Q: What does r²SCAN give for the (100) surface of IrPtSi2 [Pmn21] (7.1 Å film)?
A: The work function Φ is 4.95 eV.

Q: What does GGA-PBEsol give for the (100) face of LaCuAl3 intermetallic [I4mm, no. 107] (4.3 Å thick film)?
A: The work function Φ is 4.02 eV.

Q: What does LDA give for the (100) face of yttrium scandium nitride (YSc5N6) [C2/m, no. 12] (4.9 Å thick film)?
A: The work function Φ is 3.77 eV.

Q: What does vdW-DF-cx give for a (101)-oriented slab of ruthenium nickel silicide (RuNiSi4) (roughly 13 Å in thickness, a {111} face of the cubic parent, outermost silicon substituted with aluminum)?
A: The work function Φ is 4.41 eV.

Task: estimate the GGA-PBEsol result for chalcopyrite ZnSnAs2(110) surface [I-42d, no. 122] (6.2 Å thick film).
Answer: work function Φ 4.91 eV

Task: estimate the GGA-PBE result for the (100) face of molybdenum iron phosphide (MoFeP) [Pnma, no. 62] (11.7 Å thick film) (remark: doubtful).
Answer: work function Φ 4.84 eV

In the lab, Fe (bcc, Im-3m) shows a work function of 4.81 eV (single crystal, (111) face, photoemission).
Task: estimate the GGA-PBE result for Fe(111) surface [Fm-3m, no. 225] (15.7 Å thick film) (remark: doubtful).
Answer: work function Φ 4.61 eV

Task: estimate the LDA result for a free-standing 2D crystal of WSSe [R3m, no. 160] (4L) (remark: doubtful).
Answer: work function Φ 5.83 eV

Task: estimate the GGA-PBEsol result for the (10-10) surface of C14 ZrMn2 [P63/mmc] (4.2 Å film).
Answer: work function Φ 3.56 eV

Experiment gives VO2 (P21/c) a work function of 4.81 eV.
Q: What does GGA-PBE give for rutile VO2(100) surface (9.1 Å thick film)?
A: The work function Φ is 5.58 eV.

Q: What does GGA-PBEsol give for the (100) face of La3Sc intermetallic [Imm2, no. 44] (9.0 Å thick film)?
A: The work function Φ is 2.89 eV.

Task: estimate the GGA-PBEsol result for TiTaSiGe(100) surface [Pmmn, no. 59] (3.6 Å thick film).
Answer: work function Φ 4.09 eV

Task: estimate the LDA result for the (11-20) face of silver chromium sulfide (AgCrS2) [R3m, no. 160] (5.2 Å thick film).
Answer: work function Φ 5.09 eV

Q: What does LDA give for the (111) surface of L12 Ni3Fe [Pm-3m] (6.0 Å film)?
A: The work function Φ is 5.45 eV.

Task: estimate the GGA-PBE result for the (110) face of tungsten molybdenum nitride (WMoN) [P2/m, no. 10] (9.9 Å thick film).
Answer: work function Φ 4.07 eV

In the lab, Sn (I41/amd) shows a work function of 4.38 eV (clean surface in vacuum).
Q: What does LDA give for the (001) surface of Sn [Fm-3m] (9.5 Å film) (remark: doubtful)?
A: The work function Φ is 4.35 eV.